Calculated properties

C3H5Br5NNb [Pna21] by rVV10 → formation energy from the elements -0.57 eV per atom
NiMn2PdPt2Ru2 [C2/m] by r2SCAN (remark: doubtful) → formation energy from the elements -0.13 eV per atom
CuNi2Mo [P4/mmm] by LDA (remark: doubtful: it includes the strain energy of another functional's geometry) → formation energy from the elements 0.00 eV per atom
CaBi2NbO6 [R3] by MS2 (remark: doubtful: it includes the strain energy of another functional's geometry) → formation energy from the elements -2.05 eV per atom
C18H16S2 [P21/c] by rVV10 → formation energy from the elements -0.11 eV per atom
BaY2O2 [I4/mmm] by SevenNet-l3i5 (machine-learned potential) (remark: doubtful: it relaxed to a cell whose proportions differ from the given one's by over 8%) → formation energy from the elements -2.30 eV per atom
NbAgRb2O4 [I-42m] by PBEsol → formation energy from the elements -1.79 eV per atom
Sn4GeSSe9 [Cm] by rev-vdW-DF2 → formation energy from the elements -0.30 eV per atom
GaBN2 [P3m1] by PET-OMat-S (machine-learned potential) → formation energy from the elements -0.46 eV per atom
AlFe3Mg2 [R-3m] by HSE06 (remark: doubtful: it includes the strain energy of another functional's geometry) → formation energy from the elements 0.11 eV per atom
Cu7Ni [I4/mmm] by MACE-MPA-0 (machine-learned potential) → formation energy from the elements 0.00 eV per atom
CsLiZnTe2 [I-4m2] by PBEsol → formation energy from the elements -0.87 eV per atom
Zn2Ga2Co3 [R-3m] by SOGGA (remark: doubtful: it includes the strain energy of another functional's geometry) → formation energy from the elements -0.12 eV per atom
CuLaSe [P4/nmm] by HSE06 (remark: doubtful: it includes the strain energy of another functional's geometry) → formation energy from the elements -0.90 eV per atom
TiHfPb2O6 [Fm-3m] by r2SCAN → formation energy from the elements -2.70 eV per atom
Co2Ni5SiGe3 [P3m1] by MACE-MPA-0 (machine-learned potential) → formation energy from the elements -0.24 eV per atom